Calculated properties

Al2VS4 (space group P-3m1); r2SCAN+rVV10; shear elastic modulus 24 GPa; E 60 GPa
BaV10O15 (space group Cmce); r2SCAN+U; shear elastic modulus 91 GPa; E 233 GPa
Zn(IO3)2 (space group P21); r2SCAN+U+rVV10; shear elastic modulus 22.4 GPa; E 57.3 GPa
LiGaSnSe4 (space group I-4); r2SCAN+rVV10; shear elastic modulus 16 GPa; E 41 GPa
AsTe3 (space group R-3m); r2SCAN+rVV10; shear elastic modulus 9 GPa; E 27 GPa
Ge8Te7Se (space group R3m); r2SCAN+rVV10; shear elastic modulus 28 GPa; E 66 GPa
SrZrSe3 (strontium zirconium selenide) (space group Pnma); r²SCAN; shear elastic modulus 28 GPa; E 70 GPa
Sr3RuO6 (space group R-3); r2SCAN+U; shear elastic modulus 34 GPa; E 92 GPa